Simulation summary

1. monoclinic Mg3ZnO4 in C2/m, no. 12, (010) facet, 6.0 Å film: RPBE computed band gap 1.56 eV
2. Li2FeNiO4 in I-4m2: PET-OMat-S (machine-learned potential) bulk modulus B_0 117 GPa
3. HgTe, (110) film, about 7 Å thick, with Se for the outermost Te: DFT (PBE) computed lowest direct bandgap 0.480 eV
4. wurtzite ZnS: optB86b-vdW computed lowest direct bandgap 2.150 eV; vs observed: band gap = 3.91 eV (2H, 2 K, gap at Gamma)
5. Mo3Se2STe3, sheet: DFT-LDA (remark: doubtful) electron affinity χ 3.58 eV
6. orthorhombic Sn2HfGe3Si2O16 in Pmm2, no. 25: DFT (PBE) CBM effective mass 0.27 m_0
7. β-MgCl2 in P-3m1, neutral Cl vacancy, 27-atom cell: PBE+D3(BJ) total magnetic moment per cell 1 μB, maximum site-projected spin moment 0.042 μB
8. CuPt-type Ga2AsSb, (11-20) facet, 8.3 Å film: DFT (PBEsol) E_surf 0.55 J m⁻²
9. Ag4Cu3Al in Pmm2, Cd substituting for Ag (next to 10 Ag and 2 Cu), 25% Cd: DFT (PBEsol) lattice constant a 2.857 Å, unit-cell edge length b 8.819 Å, cell length c 4.727 Å, mean dopant–neighbour distance over the 12 closest atoms 2.825 Å, relative variation of the volume per atom 2.536 %
10. orthorhombic Co7Cu3 in Amm2, no. 38: DFT (r2SCAN) DOS within ~0.4 eV of E_F 0.721 states/eV per atom, spin polarization P close to the Fermi level -62.02 %, maximum site-projected spin moment 1.916 μB
11. trigonal In2AlSb3 in P3m1, no. 156, neutral Al vacancy, 24-atom cell, from the pure elements: r²SCAN+D4 (remark: doubtful: it includes the strain energy of another functional's geometry) E_form 2.61 eV
12. RbAgHfTe3 in P21/m: PW91 (remark: doubtful: it includes the strain energy of another functional's geometry) formation energy -0.79 eV/atom
13. monoclinic Mn2P2S3Te3 in Cm, no. 8, freestanding sheet, 1 layer: DFT (PBE) (remark: doubtful: it includes the strain energy of another functional's geometry) formation energy -0.24 eV/atom
14. GeSi5N8 in Pm, neutral Li interstitial, 28-atom cell, from the pure elements: PET-OMat-S (machine-learned potential) E_form -0.17 eV
15. rhombohedral Ga2Al2Sb3As in R3m, no. 160, (11-20) facet, 10.8 Å film: DFT (PBE) electron affinity χ 4.13 eV
16. rhombohedral GeCrTe3 in R-3, no. 148, freestanding sheet, 1 layer: DFT-LDA CBM effective mass 0.68 m_0
17. ferroelectric orthorhombic ZrO2, (100) facet, 5.3 Å film: DFT (PBE) IP 7.38 eV
18. trigonal PtPd2 in P-3m1, no. 164: DFT (PBEsol) lattice constant a 2.744 Å, cell length c 6.744 Å
19. cubic W in Im-3m, no. 229, substitutional Cu atom, 1 in 32: RPBE (remark: doubtful: it includes the strain energy of another functional's geometry) substitutional energy 1.48 eV
20. KNa3In2Al2 in P-4m2, Sn substituting for In (site 2 of 2), 1 in 8: DFT (PBEsol) DOS within ~0.4 eV of E_F 0.242 states/eV per atom
21. stishovite (SiO2), (100) facet, 19.0 Å film: DFT (PBE) electron affinity χ 3.92 eV; vs observed: SiO2 (amorphous): electron affinity = 0.9 eV (298 K)
22. trigonal CdHgZn2S4 in P3m1, no. 156: PBE+D4 direction-averaged hole mass m_h (harmonic mean) 0.301 m_0
23. trigonal YAl2Ge2 in P-3m1, no. 164, Sb substituting for Ge, 1 in 12: revTPSS (remark: doubtful: it includes the strain energy of another functional's geometry) substitutional energy 0.76 eV
24. TiWGa6 in C2/m: DFT (PBE) (remark: without LO-TO splitting) maximum zone-center phonon frequency (no LO-TO splitting) 255 1/cm